First-principles data

Calculations on CO on O-precovered Mo(321) (18.9 O/nm²) (supercell area of 1.11 nm²) with rev-vdW-DF2 (remark: the surface itself rearranges; the layer rearranges into a higher form than its reference, and a lower one may exist; an adsorbed state may be short-lived; the layer has a lower arrangement that the search missed; may include a further rebuilding of the surface) yield a net Bader charge of the adsorbate of -0.07 e, a change in surface work function after adsorption of -0.59 eV and an upper end of the adsorbate's harmonic vibrational spectrum of 2063 cm⁻¹.